Computed values

[r²SCAN] Co replacing Si at the Σ3 (112)[1-10] symmetrical tilt grain boundary in C1 CoSi2, 1.04 nm² per antisite atom (remark: not checked against measurements; the fracture surfaces are metastable): Rice-Wang change in the work of separation per antisite atom (negative if embrittling) (antisite atom at its most stable site on either fracture surface) = -0.76 eV, change in the work of separation per area (antisite atom at its most stable site on either fracture surface) = -0.12 J/m², free-surface segregation energy from a substitutional site in bulk CoSi2 (negative if bound) (antisite atom at its most stable site on either fracture surface) = -1.55 eV